Compound, Symmetry, System, Method, Remark, Result
Mg2Pt9Ru, "P4/mmm, no. 123", -, DFT-r2SCAN, -, elastic constant C33 320.4 GPa; elastic constant C44 110.7 GPa; Poisson's ratio (Hill average) 0.320; longitudinal speed of sound in a polycrystal 4.494 km/s; transverse speed of sound in a polycrystal 2.312 km/s; elastic Debye temperature 312.1 K
Hf4Pt4AlInSb2, "I-4, no. 82", -, r²SCAN+rVV10, -, calculated smallest direct gap 1.073 eV
Sn3PbTe4, "Pm-3m, no. 221", external pressure of 3 GPa, DFT-r2SCAN, -, lattice constant a 6.281 Å; density 7.194 g/cm³; mean distance to the nearest neighbour 3.141 Å; shortest distance from Sn to its first shell of neighbours 3.141 Å; longest distance from Sn to its first shell of neighbours 3.141 Å; change in volume -6.091 %
Co2Pt7, "Fmmm, no. 69", -, EAM (force field), without LO-TO splitting, highest zone-center phonon 217 cm-1
IrCu, "Pm-3m, no. 221", -, DFT-HSE06, without LO-TO splitting, highest zone-center phonon 244 cm-1
Li2O, "Pnma, no. 62", external pressure of 16 GPa, LAK, doubtful, electron effective mass 1.16 m_e
YP5, "P2_1/m, no. 11", "ε_[100] = +3%, uniaxial", MACE-MPA-0+D3(BJ) (machine-learned potential), -, volume 20 Å³/atom
BaSrMgS2I2, Cmcm, -, PET-OMat-S (machine-learned potential), -, volume 32 Å³/atom